formula & symmetry & system & theory & remark & result \\
\hline
(0001)-oriented α-Al$_{2}$O$_{3}$ with its surface hydroxylated to 15.3 bridging OH per nm² & - & C atom (bonded to 3 H and C; one of 8 alike) of intact adsorbed Ti(OiPr)4, coverage 0.73 per nm² & r²SCAN ΔSCF on r²SCAN+rVV10 geometries & not checked against measurements & core-level C 1s binding-energy shift (relative to C bonded to 3 H and C in gaseous Ti(OiPr)4) -0.60 eV; initial-state part of the C 1s shift (relative to C bonded to 3 H and C in gaseous Ti(OiPr)4) 0.19 eV; final-state (screening) part of the C 1s shift (relative to C bonded to 3 H and C in gaseous Ti(OiPr)4) -0.79 eV \\
(0001) face of ruthenium with 25% of its hcp hollows filled by oxygen in a 2×2 superstructure & - & C atom (in C7H9; bonded to H and 2 C, and to Ru of the surface; C-C 1.46 Å, C-surface Ru 2.15 Å) of the adsorbed product of the step Ru(EtCp)2 → Ru(EtCp)* + EtCp*, coverage 0.99 per nm² & PBEsol ΔSCF on r²SCAN+rVV10 geometries & not checked against measurements; the product may have lower forms & C 1s BE shift from Ru(EtCp)2 vapor (reference atom: C bonded to H, 2 C and Ru, with heavy neighbors at 1.43, 1.43 and 2.18 Å), with the work function of the surface before adsorption added -0.78 eV \\
bare Co(0001) & - & C atom (in C6H5S; bonded to H and 2 C) of reacted PhSH (split into C6H5S (on Co) and H (on Co)), coverage 1.19 per nm² & r²SCAN ΔSCF on r²SCAN+rVV10 geometries & not checked against measurements; other products may be lower & core-level C 1s binding-energy shift (relative to C bonded to H and 2 C in gaseous PhSH, 1.39 and 1.39 Å from its heavy neighbours, after adding the adsorbate-free surface's work function) -0.42 eV; initial-state part of the C 1s shift (relative to C bonded to H and 2 C in gaseous PhSH, 1.39 and 1.39 Å from its heavy neighbours, after adding the adsorbate-free surface's work function) 2.36 eV; final-state (screening) part of the C 1s shift (relative to C bonded to H and 2 C in gaseous PhSH, 1.39 and 1.39 Å from its heavy neighbours, after adding the adsorbate-free surface's work function) -2.78 eV \\
α-cristobalite SiO$_{2}$(101) slab with 4.9 Si-bound CH$_{3}$ per nm² of surface & - & C atom (in C5H8O2; bonded to H and 2 C) of reacted acetylacetone (enol) (turned into C6H11O2 (with CH3 from the slab, on Si)), coverage 0.61 per nm² & PBEsol ΔSCF on r²SCAN+rVV10 geometries & not checked against measurements; other products may be lower & ΔBE(C 1s) vs. C bonded to H and 2 C in Hacac(g) -1.45 eV \\
bare CoSi2(111), ending in a Si-Co-Si trilayer & - & C atom (bonded to O and Co; C-O 1.14 Å, C-Co 1.75 Å) of intact adsorbed Co(CO)3(NO), coverage 0.91 per nm² & r²SCAN ΔSCF on r²SCAN+rVV10 geometries & not checked against measurements; at best metastable, as a reacted form is lower & C 1s core-electron binding energy shift (ΔCEBE) from the C with bonded neighbours O and Co in Co(CO)$_{3}$(NO) vapour, once the pre-adsorption work function is added to the surface value -2.09 eV; initial-state part of the C 1s shift (relative to C bonded to O and Co in gaseous Co(CO)3(NO), after adding the adsorbate-free surface's work function) 0.69 eV; final-state (screening) part of the C 1s shift (relative to C bonded to O and Co in gaseous Co(CO)3(NO), after adding the adsorbate-free surface's work function) -2.78 eV \\
SiO$_{2}$/4H-SiC (polar faces, model 3) & - & C atom (bonded to 3 Si at 1.78 to 1.79 Å; 0.0 Å from the defect's centre; 0.8 Å into the 4H-SiC from the interface at the C face (000-1) of 4H-SiC) at a C dangling bond (backed by three Si) (charge -1; 0.8 Å into the 4H-SiC from the interface at the C face (000-1) of 4H-SiC) in a stack & HSE06 ΔSCF & atoms' shifts narrowly missed their lab check; one small model of the interface & XPS binding-energy shift of C 1s from the same atom's defect-free value -2.51 eV \\
OH-terminated m-ZrO$_{2}$($\bar{1}$11) (4.5 bridging OH nm⁻²) & - & C atom (in C7H11HfN; bonded to 3 H and N; one of 2 alike) of the adsorbed product of the step O-H* + O-Hf(C5H5)(NMe2)2* → (O)2Hf(C5H5)(NMe2)* + HNMe2 (earlier: HfCp(NMe2)3 binds at O-H and loses NMe2 as HNMe2), coverage 0.75 per nm² & PBEsol ΔSCF on r²SCAN+rVV10 geometries & not checked against measurements; the product may have lower forms & binding-energy shift of the C 1s photoelectron line from that of C with 3 H and one N as bonded neighbours in the gaseous HfCp(NMe2)3 precursor -0.56 eV \\
(0001)-oriented β-Si$_{3}$N$_{4}$ with surface concentrations of 6.0 × 10¹⁴ NH$_{2}$/cm² and 6.0 × 10¹⁴ NH/cm² & - & C atom (in C6H18HfN3; bonded to 3 H and N; one of 6 alike) of the adsorbed product of the step N-H* + HfCp(NMe2)3 → N-Hf(NMe2)3* + CpH, coverage 0.67 per nm² & PBEsol ΔSCF on r²SCAN+rVV10 geometries & not checked against measurements; the product may have lower forms & binding-energy shift of the C 1s photoelectron line from that of C with 3 H and one N as bonded neighbours in the gaseous HfCp(NMe2)3 precursor -1.53 eV \\
hydroxylated monoclinic HfO$_{2}$ ($\bar{1}$11) facet with 2.3 terminal OH and 2.3 μ-OH groups per nm² & - & C atom (in C2H7HfNO; bonded to 3 H and N; one of 2 alike) of the adsorbed product of the step (O)2Hf(NMe2)2* + H2O → (O)2Hf(NMe2)(OH)* + HNMe2 (earlier: Hf(NMe2)4 binds at O-H and loses NMe2 as HNMe2, then the grafted group loses NMe2 as HNMe2 to another O-H), coverage 0.76 per nm² & PBEsol ΔSCF on r²SCAN+rVV10 geometries & not checked against measurements; the product may have lower forms & ΔE$_{B}$(C 1s) vs. C bonded to 3 H and 1 N in Hf(NMe2)4(g) -0.50 eV \\
bare NiAl(110) & - & C atom (bonded to 3 H and N; C-N 1.47 Å; one of 6 alike) of intact adsorbed Ti(NMe2)4, coverage 1.08 per nm² & RPBE ΔSCF on r²SCAN+rVV10 geometries & not checked against measurements & C 1s binding energy shift with respect to C bound to 3 H and one N in gas-phase TDMAT (work function of the adsorbate-free surface added) -0.79 eV \\
4H-SiC & P6$_{3}$mc & As-N pair (As$_{Si}$–N$_{i}$), 4H polytype, charge 0, on the Si site with 4 C at 1.89 to 1.90 Å, atom: C with 1 N at 1.42 Å, 2 Si at 1.85 to 1.86 Å and 1 As at 1.88 Å, 1.4 Å from the defect & PBEsol ΔSCF on r²SCAN geometries & such values missed their lab check & C 1s core-level shift relative to the same site in the perfect crystal 0.82 eV; C 1s core-level binding energy shift relative to the average over C sites in the perfect crystal 0.85 eV \\
clean Mo(110) & - & C atom (in CH3; bonded to 3 H, and to 3 Mo of the surface) of the adsorbed product of the step AlMe3 → AlMe2* + Me*, coverage 0.89 per nm² & RPBE ΔSCF on r²SCAN+rVV10 geometries & not checked against measurements; the product may have lower forms & C 1s core-electron binding energy shift (ΔCEBE) relative to C attached to 3 H and Al in an isolated Al(CH3)3 molecule, once the adsorbate-free surface's work function is added -0.70 eV \\
clean Cu(111) & - & C atom (bonded to 3 H and S) of intact adsorbed MeSH, coverage 1.14 per nm² & PBEsol ΔSCF on r²SCAN+rVV10 geometries & not checked against measurements & core-level C 1s binding-energy shift (relative to C bonded to 3 H and S in gaseous MeSH, after adding the adsorbate-free surface's work function) -1.42 eV \\
bare RuAl(110) surface & - & C atom (bonded to 2 H, N and C; C-N 1.46 Å, C-C 1.52 Å) of intact adsorbed SiH3(NEt2), coverage 1.00 per nm² & RPBE ΔSCF on r²SCAN+rVV10 geometries & not checked against measurements; at best metastable, as a reacted form is lower & core-level C 1s binding-energy shift (relative to C bonded to 2 H, N and C in gaseous SiH3(NEt2), after adding the adsorbate-free surface's work function) -1.12 eV \\
diamond cubic Si & - & C-H pair (C$_{Si}$–H$_{i}$), charge -1, atom: C with 1 H at 1.14 Å and 3 Si at 1.95 to 1.96 Å, part of the defect & HSE06 ΔSCF on r²SCAN geometries & such values missed their lab check; one k-point can split like atoms by about 0.3 eV & C 1s binding energy minus that of carbon substituting for silicon in charge state 0 -1.20 eV \\
clean C54 TiSi$_{2}$(001) surface & - & C atom (in C4F3; bonded to F and C, and to Si of the surface) of reacted hexafluorobutadiene (split into C4F3 (on Si and Ti) and 3 × F (on Ti)), coverage 0.64 per nm² & RPBE ΔSCF on r²SCAN+rVV10 geometries & not checked against measurements; the thin slab distorts; the surface is metastable, as it has a lower form; other products may be lower & chemical shift of the carbon 1s binding energy relative to C with 2 F and one C as neighbours in C$_{4}$F$_{6}$ vapour after adding the work function of the surface without adsorbate -6.99 eV \\